## Y₂Rh₂Ir₃B₄ in Fmmm
r²SCAN results
plasma frequency: 3.14 eV
rms Fermi velocity: 3.98 ×10⁵ m/s
resistivity times mean free path: 21.7 ×10⁻¹⁶ Ω m²
lowest plasma frequency: 2.70 eV
highest plasma frequency: 3.77 eV
resistivity times mean free path along best axis: 15.7 ×10⁻¹⁶ Ω m²

## ScCu in Pnma
r²SCAN results
plasma frequency: 3.16 eV
rms Fermi velocity: 2.97 ×10⁵ m/s
resistivity times mean free path: 16.2 ×10⁻¹⁶ Ω m²
lowest plasma frequency: 2.29 eV
highest plasma frequency: 3.65 eV
resistivity times mean free path along best axis: 12.3 ×10⁻¹⁶ Ω m²

## YNiAl₂ in Pnma
r²SCAN results
plasma frequency: 2.63 eV
rms Fermi velocity: 3.66 ×10⁵ m/s
resistivity times mean free path: 27.4 ×10⁻¹⁶ Ω m²
lowest plasma frequency: 1.98 eV
highest plasma frequency: 3.44 eV
resistivity times mean free path along best axis: 16.7 ×10⁻¹⁶ Ω m²

## V2WMn in P4/mmm
r²SCAN results
plasma frequency: 4.37 eV
rms Fermi velocity: 4.92 ×10⁵ m/s
resistivity times mean free path: 13.2 ×10⁻¹⁶ Ω m²
lowest plasma frequency: 2.77 eV
highest plasma frequency: 4.99 eV
resistivity times mean free path along best axis: 10.2 ×10⁻¹⁶ Ω m²

## InZrTe in P4/nmm
r²SCAN results
plasma frequency: 4.11 eV
rms Fermi velocity: 5.68 ×10⁵ m/s
resistivity times mean free path: 18.6 ×10⁻¹⁶ Ω m²
lowest plasma frequency: 2.54 eV
highest plasma frequency: 4.71 eV
resistivity times mean free path along best axis: 14.9 ×10⁻¹⁶ Ω m²

## Y₃Mg₃PdCuAg in P-6
r²SCAN results
plasma frequency: 3.75 eV
rms Fermi velocity: 3.81 ×10⁵ m/s
resistivity times mean free path: 14.7 ×10⁻¹⁶ Ω m²
lowest plasma frequency: 2.92 eV
highest plasma frequency: 5.01 eV
resistivity times mean free path along best axis: 8.26 ×10⁻¹⁶ Ω m²

## Mg₃Rh₂Ag in Cmmm
r²SCAN results
plasma frequency: 4.87 eV
rms Fermi velocity: 8.51 ×10⁵ m/s
resistivity times mean free path: 18.9 ×10⁻¹⁶ Ω m²
lowest plasma frequency: 4.14 eV
highest plasma frequency: 5.32 eV
resistivity times mean free path along best axis: 17.0 ×10⁻¹⁶ Ω m²

## thulium dihydride in Fm-3m
r²SCAN results
plasma frequency: 5.11 eV
rms Fermi velocity: 7.51 ×10⁵ m/s
resistivity times mean free path: 14.3 ×10⁻¹⁶ Ω m²

## Ag2AlF6 in P21/c
r²SCAN results
plasma frequency: 0.66 eV
rms Fermi velocity: 1.20 ×10⁵ m/s
resistivity times mean free path: 143 ×10⁻¹⁶ Ω m²
lowest plasma frequency: 0.18 eV
highest plasma frequency: 0.89 eV
resistivity times mean free path along best axis: 79.2 ×10⁻¹⁶ Ω m²

## Ca2Ru3Ir2B4 in Fmmm
r²SCAN results
plasma frequency: 3.25 eV
rms Fermi velocity: 3.11 ×10⁵ m/s
resistivity times mean free path: 16.7 ×10⁻¹⁶ Ω m²
lowest plasma frequency: 2.92 eV
highest plasma frequency: 3.71 eV
resistivity times mean free path along best axis: 14.5 ×10⁻¹⁶ Ω m²

## SrMn₃Ge₂ in P6₃/mmc
r²SCAN results
plasma frequency: 3.05 eV
rms Fermi velocity: 4.83 ×10⁵ m/s
resistivity times mean free path: 28.1 ×10⁻¹⁶ Ω m²
lowest plasma frequency: 3.03 eV
highest plasma frequency: 3.11 eV
resistivity times mean free path along best axis: 27.1 ×10⁻¹⁶ Ω m²

## VNiPt₄ in Cmmm
r²SCAN results
plasma frequency: 4.31 eV
rms Fermi velocity: 3.31 ×10⁵ m/s
resistivity times mean free path: 10.3 ×10⁻¹⁶ Ω m²
lowest plasma frequency: 3.14 eV
highest plasma frequency: 4.97 eV
resistivity times mean free path along best axis: 8.02 ×10⁻¹⁶ Ω m²

## CeCoSb2 in P4/nmm
r²SCAN results
plasma frequency: 3.50 eV
rms Fermi velocity: 3.00 ×10⁵ m/s
resistivity times mean free path: 18.7 ×10⁻¹⁶ Ω m²
lowest plasma frequency: 1.46 eV
highest plasma frequency: 4.16 eV
resistivity times mean free path along best axis: 13.6 ×10⁻¹⁶ Ω m²

## La₂MgPd₄P₃ in P-4m2
r²SCAN results
plasma frequency: 2.85 eV
rms Fermi velocity: 3.47 ×10⁵ m/s
resistivity times mean free path: 23.3 ×10⁻¹⁶ Ω m²
lowest plasma frequency: 2.46 eV
highest plasma frequency: 3.02 eV
resistivity times mean free path along best axis: 20.9 ×10⁻¹⁶ Ω m²

## Heusler Co2HfSn in Fm-3m
r²SCAN results
plasma frequency: 3.28 eV
rms Fermi velocity: 5.96 ×10⁵ m/s
resistivity times mean free path: 27.8 ×10⁻¹⁶ Ω m²
spin polarisation of current: 100 %

## Sr₂Mg₆Sn₃ in P-62m
r²SCAN results
plasma frequency: 2.38 eV
rms Fermi velocity: 4.69 ×10⁵ m/s
resistivity times mean free path: 43.1 ×10⁻¹⁶ Ω m²
lowest plasma frequency: 1.74 eV
highest plasma frequency: 3.30 eV
resistivity times mean free path along best axis: 23.8 ×10⁻¹⁶ Ω m²

## YMgGaSn in Pmmm
r²SCAN results
plasma frequency: 5.89 eV
rms Fermi velocity: 9.02 ×10⁵ m/s
resistivity times mean free path: 13.3 ×10⁻¹⁶ Ω m²
lowest plasma frequency: 5.74 eV
highest plasma frequency: 6.14 eV
resistivity times mean free path along best axis: 12.1 ×10⁻¹⁶ Ω m²

## BaMg₉Au₃ in C2/m
r²SCAN results
plasma frequency: 4.02 eV
rms Fermi velocity: 5.43 ×10⁵ m/s
resistivity times mean free path: 18.1 ×10⁻¹⁶ Ω m²
lowest plasma frequency: 3.70 eV
highest plasma frequency: 4.43 eV
resistivity times mean free path along best axis: 15.7 ×10⁻¹⁶ Ω m²

## Sc₃Ru in Immm
r²SCAN results
plasma frequency: 3.52 eV
rms Fermi velocity: 3.39 ×10⁵ m/s
resistivity times mean free path: 13.9 ×10⁻¹⁶ Ω m²
lowest plasma frequency: 2.83 eV
highest plasma frequency: 3.95 eV
resistivity times mean free path along best axis: 10.5 ×10⁻¹⁶ Ω m²

## Ho₂Ni₁₂P₇ in P-6
r²SCAN results
plasma frequency: 1.89 eV
rms Fermi velocity: 1.85 ×10⁵ m/s
resistivity times mean free path: 28.8 ×10⁻¹⁶ Ω m²
lowest plasma frequency: 1.17 eV
highest plasma frequency: 2.82 eV
resistivity times mean free path along best axis: 14.1 ×10⁻¹⁶ Ω m²

## Ti3Ta2Mo3 in Immm
r²SCAN results
plasma frequency: 5.46 eV
rms Fermi velocity: 3.91 ×10⁵ m/s
resistivity times mean free path: 6.84 ×10⁻¹⁶ Ω m²
lowest plasma frequency: 5.05 eV
highest plasma frequency: 6.17 eV
resistivity times mean free path along best axis: 5.23 ×10⁻¹⁶ Ω m²

## Cu₃SeS in Ama2
r²SCAN results
plasma frequency: 2.30 eV
rms Fermi velocity: 2.80 ×10⁵ m/s
resistivity times mean free path: 27.9 ×10⁻¹⁶ Ω m²
lowest plasma frequency: 1.12 eV
highest plasma frequency: 3.59 eV
resistivity times mean free path along best axis: 11.9 ×10⁻¹⁶ Ω m²

## Ba2RuIrGa6 in Fm-3m
r²SCAN results
plasma frequency: 2.39 eV
rms Fermi velocity: 3.85 ×10⁵ m/s
resistivity times mean free path: 34.0 ×10⁻¹⁶ Ω m²

## ScZr₃Sn₂C₂ in P3m1
r²SCAN results
plasma frequency: 4.17 eV
rms Fermi velocity: 5.85 ×10⁵ m/s
resistivity times mean free path: 17.5 ×10⁻¹⁶ Ω m²
lowest plasma frequency: 2.66 eV
highest plasma frequency: 4.75 eV
resistivity times mean free path along best axis: 14.2 ×10⁻¹⁶ Ω m²

## YRu₂Sb₂ in I4/mmm
r²SCAN results
plasma frequency: 3.77 eV
rms Fermi velocity: 4.95 ×10⁵ m/s
resistivity times mean free path: 19.7 ×10⁻¹⁶ Ω m²
lowest plasma frequency: 3.04 eV
highest plasma frequency: 4.90 eV
resistivity times mean free path along best axis: 12.8 ×10⁻¹⁶ Ω m²

## Pd4P in I41/a
r²SCAN results
plasma frequency: 4.11 eV
rms Fermi velocity: 4.93 ×10⁵ m/s
resistivity times mean free path: 15.1 ×10⁻¹⁶ Ω m²
lowest plasma frequency: 3.58 eV
highest plasma frequency: 4.35 eV
resistivity times mean free path along best axis: 13.7 ×10⁻¹⁶ Ω m²

## Nb2VGa2 in P4/mbm
r²SCAN results
plasma frequency: 3.15 eV
rms Fermi velocity: 3.76 ×10⁵ m/s
resistivity times mean free path: 19.7 ×10⁻¹⁶ Ω m²
lowest plasma frequency: 2.69 eV
highest plasma frequency: 3.91 eV
resistivity times mean free path along best axis: 13.2 ×10⁻¹⁶ Ω m²

## Pd₅Pt₂Cu in Immm
r²SCAN results
plasma frequency: 6.25 eV
rms Fermi velocity: 3.90 ×10⁵ m/s
resistivity times mean free path: 5.80 ×10⁻¹⁶ Ω m²
lowest plasma frequency: 6.06 eV
highest plasma frequency: 6.50 eV
resistivity times mean free path along best axis: 5.57 ×10⁻¹⁶ Ω m²

## Mg₅Pd₄Au in P4/mmm
r²SCAN results
plasma frequency: 6.50 eV
rms Fermi velocity: 8.49 ×10⁵ m/s
resistivity times mean free path: 10.7 ×10⁻¹⁶ Ω m²
lowest plasma frequency: 6.48 eV
highest plasma frequency: 6.52 eV
resistivity times mean free path along best axis: 9.94 ×10⁻¹⁶ Ω m²

## CoIr₃Ga₄ in I4/mmm
r²SCAN results
plasma frequency: 3.86 eV
rms Fermi velocity: 5.43 ×10⁵ m/s
resistivity times mean free path: 20.6 ×10⁻¹⁶ Ω m²
lowest plasma frequency: 3.40 eV
highest plasma frequency: 4.64 eV
resistivity times mean free path along best axis: 13.8 ×10⁻¹⁶ Ω m²

## ScFePt₂ in P4/mmm
r²SCAN results
plasma frequency: 4.34 eV
rms Fermi velocity: 5.74 ×10⁵ m/s
resistivity times mean free path: 16.0 ×10⁻¹⁶ Ω m²
lowest plasma frequency: 3.11 eV
highest plasma frequency: 6.10 eV
resistivity times mean free path along best axis: 7.94 ×10⁻¹⁶ Ω m²

## Ca₈Cu₂In in C2/m
r²SCAN results
plasma frequency: 2.30 eV
rms Fermi velocity: 3.28 ×10⁵ m/s
resistivity times mean free path: 32.4 ×10⁻¹⁶ Ω m²
lowest plasma frequency: 2.11 eV
highest plasma frequency: 2.43 eV
resistivity times mean free path along best axis: 30.5 ×10⁻¹⁶ Ω m²